Simulation summary

Task: estimate the r²SCAN+rVV10 result for Sc2CI2 (space group P-3c1).
Answer: net magnetic moment μ 0.00 μ_B/atom

Q: What does LDA give for Mo8Si15As (space group P4mm)?
A: The net magnetic moment μ is 0.00 μ_B/atom.

Q: What does r²SCAN give for RbAgZrSeS2 (space group P21/m)?
A: The net magnetic moment μ is 0.00 μ_B/atom.

Task: estimate the r²SCAN result for Au2Ti6N5 (space group R-3m).
Answer: net magnetic moment μ 0.00 μ_B/atom